DFT results

hexagonal Hf₆NiGe₂ (space group P6̄2m), under uniaxial strain of -0.5% in the [0001] direction; HSE06; computed band gap: 0.00 eV
tetragonal Sc₃Co₂Ga (space group P4/mmm); HSE06; computed band gap: 0.00 eV